DFT results

monoclinic Y4SiPTe2 (No. 10) by DFT (r2SCAN) -> lattice constant a 7.241 Å, lattice constant b 4.181 Å, lattice constant c 7.466 Å
hexagonal Sc2InSe (No. 194), Cd on the In site, 1 of 8 replaced by DFT (r2SCAN) -> lattice constant a 3.688 Å, lattice constant c 15.29 Å, mean distance from the doped site to its 6 nearest neighbours 3.067 Å, change in volume per atom 0.043 %
orthorhombic SnGe13 (No. 44) by DFT (r2SCAN) -> lattice constant a 4.060 Å, lattice constant b 28.43 Å, lattice constant c 5.738 Å
orthorhombic TiNbW2N4 (No. 38), O on the N site (next to 2 Nb, 1 Ti and 3 W), 1 of 12 replaced by DFT (r2SCAN) -> lattice constant a 2.879 Å, lattice constant b 5.675 Å, lattice constant c 9.984 Å, mean distance from the doped site to its 6 nearest neighbours 2.217 Å, change in volume per atom 0.395 %
cubic Ca2AuGa (No. 225), Al on the Ga site, 1 of 8 replaced by DFT (r2SCAN) -> lattice constant a 7.263 Å, mean distance from the doped site to its 8 nearest neighbours 3.181 Å, change in volume per atom 0.342 %
L11 PtCu (No. 166), Mo on the Pt site, 1 of 16 replaced by DFT (r2SCAN) -> lattice constant a 2.721 Å, lattice constant c 12.75 Å, mean distance from the doped site to its 12 nearest neighbours 2.660 Å, change in volume per atom 0.120 %
Ta2Pd9Zn (P4/mmm) by DFT (r2SCAN) -> lattice constant a 3.918 Å, lattice constant c 11.73 Å
rhombohedral ordered Ga0.8Al0.2P0.2Sb0.8 (No. 160), Si on the Ga site (site 3 of 4), 1 of 12 replaced by DFT (r2SCAN) -> lattice constant a 4.269 Å, lattice constant c 51.91 Å, mean distance from the doped site to its 4 nearest neighbours 2.611 Å, change in volume per atom 0.409 %
SrIrZn2 (R3m) by DFT-PBEsol -> lattice constant a 4.336 Å, lattice constant c 15.88 Å
BaPt4In6 (P-6m2) by DFT (r2SCAN) -> lattice constant a 7.836 Å, lattice constant c 4.449 Å
tetragonal BaPt4B4 (No. 87) by DFT (r2SCAN) -> lattice constant a 8.494 Å, lattice constant c 3.540 Å, density 12.49 g/cm³, mean distance to the nearest neighbour 2.240 Å, shortest distance between two atoms 2.109 Å
orthorhombic ordered Hf0.25Zr0.75Co (No. 47) by DFT (r2SCAN) -> lattice constant a 3.144 Å, lattice constant b 4.452 Å, lattice constant c 8.965 Å
monoclinic ZrS3 (zirconium trisulfide) (No. 11), Bi on the Zr site, 1 of 8 replaced by rVV10 -> lattice constant a 5.218 Å, lattice constant b 3.730 Å, lattice constant c 9.156 Å, mean distance from the doped site to its 8 nearest neighbours 2.913 Å, change in volume per atom 3.357 %
Sc2TiNbGe2 (P-4m2) by DFT (r2SCAN) -> lattice constant a 3.910 Å, lattice constant c 7.358 Å, density 5.548 g/cm³, mean distance to the nearest neighbour 2.783 Å, mean distance from Ti to its 8 nearest neighbours 2.763 Å
rhombohedral AuCoS2 (No. 166) by DFT (r2SCAN) -> lattice constant a 3.357 Å, lattice constant c 20.69 Å, density 7.896 g/cm³, mean distance to the nearest neighbour 2.263 Å, shortest distance between two atoms 2.247 Å
Al4AsSb3 (P3m1) by hybrid DFT (HSE06) -> lattice constant a 4.266 Å, lattice constant c 14.05 Å, density 4.109 g/cm³, mean distance to the nearest neighbour 2.589 Å, shortest distance between two atoms 2.480 Å